[r2SCAN-D4//ωB97X-D3(BJ)] gaseous SiMe3, name: trimethylsilyl radical (remark: this method's mean absolute error is over its lab check's limit): adiabatic electron affinity = 0.68 eV
[PBE0-D3(BJ)//ωB97X-D3(BJ)] gaseous Si(iPr)Cl3, name: trichloro(isopropyl)silane (remark: this method's mean absolute error is over its lab check's limit): adiabatic electron affinity = 0.37 eV
[B2GP-PLYP-D3(BJ)//ωB97X-D3(BJ)] gaseous Nb(OH)3, name: trihydroxoniobium (remark: not checked against measurements; a ground state's spin is unsure; spin-contaminated): adiabatic electron affinity = 0.25 eV
[CCSD(T)//ωB97X-D3(BJ)] gaseous TiMeCl, name: chloro(methyl)titanium (remark: not checked against measurements; a ground state's spin is unsure; spin-contaminated): adiabatic electron affinity = 1.01 eV, vertical detachment energy (VDE) of the anion = 1.05 eV